BaCo2O6 (P-31m) was studied in DFT (LDA), where its density of states within about 0.4 eV of the Fermi level equals 0.807 states/eV per atom and its largest spin moment on one atom equals 0.000 μB. Within hybrid DFT (HSE06), KLaTi2O6 (C2/m) (+2% uniaxial strain along [010], other dimensions held) is found to have a computed band gap of 5.2 eV. Within PET-MAD-S 1.6 (machine-learned potential), orthorhombic CaSrI₄ (Cmmm, No. 65) is found to have a volume of 46 Å³ per atom. tetragonal Ru₂W₂Ta (I4/mmm, No. 139) was studied in MACE-MPA-0 (machine-learned potential), where its elastic constant C44 equals 101.2 GPa, its Poisson's ratio (Hill average) equals 0.415, its longitudinal speed of sound in a polycrystal equals 4.441 km/s, its transverse speed of sound in a polycrystal equals 1.690 km/s and its elastic Debye temperature equals 229.3 K.